Crystal, Space group, Case, Method, Remark, Substitution energy E_sub [eV]
Mg2C, Fm-3m, "substitutional Cl on the C site, 1 of 16 replaced", DFT (PBEsol), doubtful, 0.8
ordered YSc1.5In0.5N3, P2/m, "substitutional C on the N site (next to 4 Sc and 2 Y), 1 of 12 replaced", r2SCAN+D3(BJ), -, 4.1